Calculated properties

Calculations on tetragonal In2CuPSe2 in I-4m2 with DFT (PBEsol) yield a lowest ω_opt(Γ) (< 0 if imaginary) of 48.59 cm^-1.
Calculations on the (110) surface of Zr3Ga5 in Cmcm (11.0 Å film) with DFT (r2SCAN) yield a surface formation energy of 1.69 J/m².
Calculations on rhombohedral Rh6Nb7 in R-3m with SevenNet-0 (machine-learned potential) yield a single-crystal elastic constant C44 of 24.02 GPa, a Poisson's ratio ν_H in the Hill approximation of 0.420, a longitudinal wave velocity of the polycrystalline aggregate of 5.009 km/s, an aggregate shear-wave velocity V_S of 1.863 km/s and a θ_D from the mean sound velocity of 247.3 K.
Calculations on a Pt substitutional on Pd (site 1 of 3) in monoclinic Pd5Ca6 in C2/m (1 out of 15) with SOGGA yield an average DOS within approximately ±0.4 eV of the Fermi level of 0.386 states/eV per atom.
With r²SCAN+rVV10, we obtain for a Ge substitutional on vanadium in CsCl-type RuV (25% Ge doping) a spin polarization P close to the Fermi level of 71.11 %, a net spin magnetisation per cell of 2.683 μ_B and a largest local spin magnetic moment μ_spin of 1.061 μ_B.
With SevenNet-0 (machine-learned potential), we obtain for the trigonal Bi2SmLi3(11-20) surface in P-3m1 (film thickness 9.4 Å) a surface formation energy of 0.57 J/m².
Calculations on a neutral Au antisite on the Nb site (next to 14 Nb) in tetragonal Au2Nb5 in I4/mmm (35 atoms/cell) with hybrid DFT (HSE06) yield an average DOS within approximately ±0.4 eV of the Fermi level of 0.631 states/eV per atom.
With WC, we obtain for the tetragonal Zn2OS(110) surface in I-42d (film thickness 5.2 Å) an ionization potential (IP) of 5.90 eV.
With DFT (LDA), we obtain for cubic FeTa3 in Pm-3n an average DOS within approximately ±0.4 eV of the Fermi level of 0.779 states/eV per atom.
Calculations on neutral interstitial B in monoclinic Ni4Mg3P4 in C2/m (33 atoms/cell) with DFT (LDA) yield an average DOS within approximately ±0.4 eV of the Fermi level of 0.405 states/eV per atom.
With DFT (r2SCAN), we obtain for an Ag substitutional on Pd (site 1 of 3) in tetragonal Pd4La2As3P in P-4m2 (1 out of 16) a unit cell dimension a of 4.452 Å, a cell length c of 9.797 Å, an average distance from the impurity site to the 4 nearest atoms of 2.651 Å and a relative change in volume per atom of 0.565 %.
With SG4, we obtain for a neutral In antisite on the Ga site (site 3 of 3) in tetragonal SnGa4In3Ba2 in P-4m2 (30 atoms/cell) an average DOS within approximately ±0.4 eV of the Fermi level of 0.348 states/eV per atom.
Calculations on a Na substitutional on Si (next to 4 Hf and 4 Si) in monoclinic hafnium disilicide in C2/c (1 out of 20) with DFT (PBEsol) yield an average DOS within approximately ±0.4 eV of the Fermi level of 0.244 states/eV per atom.
With DFT (PBEsol), we obtain for the tetragonal CuKFCl2(100) surface in I4/mcm (film thickness 7.0 Å) a work function of 6.47 eV.
With optB88-vdW, we obtain for the orthorhombic Zn2Hg3Te5(100) surface in Imm2 (film thickness 4.5 Å) an ionization potential (IP) of 5.26 eV.
Calculations on a neutral Cu antisite on the Ir site in tetragonal CuIrO4 in I41md (24 atoms/cell) with optB86b-vdW+U yield an average DOS within approximately ±0.4 eV of the Fermi level of 0.642 states/eV per atom.
Calculations on a Si substitutional on Al in L12 titanium trialuminide in Pm-3m (1 out of 48) with hybrid DFT (HSE06) (remark: doubtful: it includes the strain energy of another functional's geometry) yield a substitutional energy of 0.52 eV.
Calculations on the hexagonal Zn6Nb2Ti(10-10) surface in P6/mmm (film thickness 18.9 Å) with PET-OMat-S (machine-learned potential) yield a surface formation energy of 1.44 J/m².
Calculations on the M'-gadolinium orthotantalate(010) surface (film thickness 16.4 Å) with HISS yield a largest local spin magnetic moment μ_spin of 6.932 μ_B.
With DFT (PBEsol), we obtain for the (100) surface of CdZnSSe in Pmn21 (14.2 Å film) an ionization potential (IP) of 5.85 eV.
Calculations on a Ge substitutional on C (next to 4 Ta and 2 W) in tetragonal TiW3Ta2C6 in P4mm (1 out of 24) with DFT (r2SCAN) yield a unit cell dimension a of 3.128 Å, a cell length c of 13.33 Å, an average distance from the impurity site to the 6 nearest atoms of 2.435 Å and a relative change in volume per atom of 2.782 %.
With MACE-MPA-0 (machine-learned potential), we obtain for orthorhombic Ag2SbTe2Se in Cmc21 an E_f of -0.09 eV atom⁻¹.
Calculations on a neutral C vacancy (next to 2 Ta, 2 Ti and 2 W) in Ta2WTiC4 in Cmmm (32-atom cell, from the pure elements) with DFT (PBEsol) yield a formation energy E_f of -0.04 eV.
With r²SCAN+SOC, we obtain for the orthorhombic CuMo5Nb6(001) surface in Immm (film thickness 20.2 Å) a work function of 4.73 eV.
With DFT (r2SCAN), we obtain for the cubic Ir3Cr(111) surface in Pm-3m (film thickness 8.7 Å) an average DOS within approximately ±0.2 eV of the Fermi level of 1.028 states/eV per atom, a spin polarization P close to the Fermi level of 13.30 % and a largest local spin magnetic moment μ_spin of 3.164 μ_B.
With N12, we obtain for a neutral In vacancy (site 2 of 2) in rhombohedral In2ScRbCl6 in R3 (30 atoms/cell) a net spin magnetisation per cell of 0.982 μ_B and a largest local spin magnetic moment μ_spin of 0.332 μ_B.
With DFT (r2SCAN), we obtain for a Rh substitutional on Fe in awaruite (FeNi3) (1 out of 8) an average DOS within approximately ±0.4 eV of the Fermi level of 0.706 states/eV per atom, a spin polarization P close to the Fermi level of -63.80 %, a net spin magnetisation per cell of 40.49 μ_B and a largest local spin magnetic moment μ_spin of 3.237 μ_B.
Calculations on orthorhombic SnAu2Ca5 in Fmmm with HSEsol yield an average DOS within approximately ±0.4 eV of the Fermi level of 0.466 states/eV per atom.
With MS0, we obtain for a neutral C vacancy in Zr4InC2S in P-6m2 (32-atom cell) an average DOS within approximately ±0.4 eV of the Fermi level of 0.359 states/eV per atom.
Calculations on SrMg2Au in Cmcm with DFT (r2SCAN) yield a mean atomic volume of 26.2 Å³/atom.
Calculations on a neutral S vacancy (next to 3 Hf) in trigonal Pt2HfS2Se4 in P3m1 (36-atom supercell, elemental reference states) with MS0 (remark: doubtful: it includes the strain energy of another functional's geometry) yield a formation energy E_f of 4.22 eV.
With WC, we obtain for the tetragonal RhCaGeSi2(100) surface in I4mm (film thickness 6.2 Å) a calculated band-gap energy of 0.00 eV.